DFT results

Q: What does DFT (LDA) give for HfMoN2 (space group No. 164) (+2% biaxial strain in the (0001) plane)?
A: The density of states within about 0.2 eV of the Fermi level is 0.316 states/eV per atom, the mean Fermi velocity is 3.749 10⁵ m/s and the mean in-plane stress, positive in tension is 10.90 GPa.

Q: What does rev-vdW-DF2 give for SnCdSeTe (space group No. 160)?
A: The density of states within about 0.2 eV of the Fermi level is 0.161 states/eV per atom and the mean Fermi velocity is 4.967 10⁵ m/s.

Task: estimate the PBE+SOC result for LiIn (space group No. 221) (on the lattice of RhIn).
Answer: density of states within about 0.2 eV of the Fermi level 0.257 states/eV per atom and mean Fermi velocity 12.59 10⁵ m/s

Q: What does r2SCAN+rVV10 give for Hf4CN3 (space group No. 221) (-0.5% biaxial strain in the (001) plane)?
A: The density of states within about 0.2 eV of the Fermi level is 0.255 states/eV per atom.